When the SiFClI + H channel of gas-phase SiHFClI dissociation is calculated with B2GP-PLYP-D3(BJ)//ωB97X-D3(BJ) (remark: not checked against measurements), the 0 K bond dissociation energy is 3.76 eV.
When the HNC + O channel of gas-phase HNCO dissociation (parent molecule: isocyanic acid) is calculated with ωB97M-V//ωB97X-D3(BJ) (remark: not checked against measurements), the 0 K bond dissociation energy is 5.75 eV.
We ran CCSD(T)//ωB97X-D3(BJ) on bond scission in a free SbCl3(NH3) molecule to form SbCl3 and NH3 (remark: not checked against measurements) and found that its 0 K bond dissociation energy is 0.37 eV.
We ran ωB97M-V//ωB97X-D3(BJ) on the gas-phase dissociation BCl2(OSiMe3) → BCl(OSiMe3) + Cl (remark: not checked against measurements) and found that its 0 K bond dissociation energy is 5.24 eV.
When the GeHFCl + Cl channel of gas-phase GeHFCl2 dissociation is calculated with CCSD(T)//ωB97X-D3(BJ) (remark: not checked against measurements), the 0 K bond dissociation energy is 4.09 eV.
We ran ωB97M-V//ωB97X-D3(BJ) on the gas-phase dissociation B(OEt)3 → B(OEt)2 + OEt (remark: not checked against measurements; a structure keeps a stray imaginary mode) and found that its 0 K bond dissociation energy is 5.80 eV.
We ran B2GP-PLYP-D3(BJ)//ωB97X-D3(BJ) on the gas-phase dissociation Zn(OMe)2 → Zn(OMe) + OCH3 (remark: not checked against measurements) and found that its 0 K bond dissociation energy is 3.54 eV.
When the gas-phase dissociation WO2(NMe2)2 → WO(NMe2)2 + O is calculated with ωB97M-V//ωB97X-D3(BJ) (remark: not checked against measurements), the 0 K bond dissociation energy is 7.03 eV.
We ran r2SCAN-D4//ωB97X-D3(BJ) on the gas-phase dissociation ZnCl(iPr-amd) → Zn(iPr-amd) + Cl (iPr-amd: N,N'-diisopropylacetamidinato) (remark: not checked against measurements) and found that its 0 K bond dissociation energy is 4.66 eV.
When the reaction W(N2)(g) → W(g) + N2(g) is calculated with r2SCAN-D4//ωB97X-D3(BJ) (remark: not checked against measurements; includes a large, rough spin-orbit shift; a ground state's spin is unsure), the 0 K bond dissociation energy is 0.54 eV.
We ran ωB97M-V//ωB97X-D3(BJ) on the gas-phase dissociation tBuCHO → (CH3)2CCHO + CH3 (parent molecule: 2,2-dimethylpropanal) (remark: not checked against measurements) and found that its 0 K bond dissociation energy is 3.14 eV.
We ran B2GP-PLYP-D3(BJ)//ωB97X-D3(BJ) on the As–F bond in gas-phase AsF (remark: not checked against measurements) and found that its 0 K bond dissociation energy is 4.17 eV.
When the gas-phase dissociation V(O)Me3 → V(O)Me2 + CH3 is calculated with B2GP-PLYP-D3(BJ)//ωB97X-D3(BJ) (remark: not checked against measurements), the 0 K bond dissociation energy is 2.71 eV.
We ran r2SCAN-D4//ωB97X-D3(BJ) on the gas-phase dissociation MoO2(OMe)2 → MoO2(OMe) + OCH3 (remark: not checked against measurements) and found that its 0 K bond dissociation energy is 4.12 eV.
We ran B2GP-PLYP-D3(BJ)//ωB97X-D3(BJ) on the gas-phase dissociation AlMe(NHtBu) → AlMe + NHtBu (remark: not checked against measurements) and found that its 0 K bond dissociation energy is 2.76 eV.
When the gas-phase dissociation Cu(vtms) → Cu + SiMe3(vinyl) (vtms: vinyltrimethylsilane) is calculated with B2GP-PLYP-D3(BJ)//ωB97X-D3(BJ) (remark: not checked against measurements), the 0 K bond dissociation energy is 0.41 eV.
We ran ωB97M-V//ωB97X-D3(BJ) on the gas-phase dissociation Ru(PhEt)(cod) → Ru(cod) + PhEt (PhEt: ethylbenzene, cod: 1,5-cyclooctadiene) (remark: not checked against measurements) and found that its 0 K bond dissociation energy is 2.64 eV.
We ran B2GP-PLYP-D3(BJ)//ωB97X-D3(BJ) on the gas-phase dissociation 2-C4F6 → CF3CCCF2 + F (parent molecule: hexafluoro-2-butyne) (remark: not checked against measurements) and found that its 0 K bond dissociation energy is 4.88 eV.
We ran CCSD(T)//ωB97X-D3(BJ) on the gas-phase dissociation AlH(NMe3) → Al(NMe3) + H (remark: not checked against measurements) and found that its 0 K bond dissociation energy is 3.15 eV.
We ran r2SCAN-D4//ωB97X-D3(BJ) on the gas-phase dissociation TaCl5(thf) → TaCl5 + THF (thf: tetrahydrofuran) (remark: not checked against measurements) and found that its 0 K bond dissociation energy is 1.07 eV.
We ran B2GP-PLYP-D3(BJ)//ωB97X-D3(BJ) on the gas-phase dissociation GaCl3(py) → GaCl3 + pyridine (py: pyridine) (remark: not checked against measurements) and found that its 0 K bond dissociation energy is 1.59 eV.
When the gas-phase dissociation MoCpF → MoF + Cp is calculated with CCSD(T)//ωB97X-D3(BJ) (remark: not checked against measurements; some of this molecule's thresholds have a large triples correction), the 0 K bond dissociation energy is 4.17 eV.
When the gas-phase dissociation MoCp(allyl)(CO) → MoCp(allyl) + CO is calculated with B2GP-PLYP-D3(BJ)//ωB97X-D3(BJ) (remark: not checked against measurements; a ground state's spin is unsure), the 0 K bond dissociation energy is 2.22 eV.
When bond scission in a free Be(OH)2 molecule to form Be(OH) and OH is calculated with ωB97M-V//ωB97X-D3(BJ) (remark: not checked against measurements), the 0 K bond dissociation energy is 5.96 eV.